A neutral B interstitial in Zr6BI12 (R-3, rhombohedral) (38-atom simulation cell) was studied in DFT-HSE06, where its density of states within about 0.4 eV of the Fermi level equals 0.204 states/eV per atom.
A neutral Si-on-Co antisite (next to 8 Si) in MoCo3Si5 (I-4m2) (36-atom cell) was studied in optPBE-vdW, where its density of states within about 0.4 eV of the Fermi level equals 0.356 states/eV per atom.